{"formula": "zinc-blende GaAs", "sg": "F-43m", "case": "Ti on Ga's site, neutral, 1 unpaired electron", "xc": "r²SCAN", "radial distance R of the 4 nearest As atoms from Ti [Å]": 2.51, "k_stretch(Ti–As) for the 4 nearest As atoms [eV/Å²]": 7.0}